Compound  Symmetry  Theory  Result
ScMgRu$_{4}$Ga$_{2}$  P4/mmm  DFT (r2SCAN)  ρλ along the worst axis 7.96 ×10⁻¹⁶ Ω m²; current spin polarisation P 3 %
Mg$_{3}$Ir$_{2}$Ga$_{9}$  Immm  DFT (r2SCAN)  total DOS at the Fermi energy calculated with SOC 0.24 per eV per atom
CeMg$_{3}$  Fm-3m  DFT (r2SCAN)  interband ε$_{2}$ at 3 eV 7.9; interband ε$_{2}$ at 5 eV 6.4
Co$_{5}$Si  Pmmn  DFT (r2SCAN)  local magnetic moment on Si -0.04 μB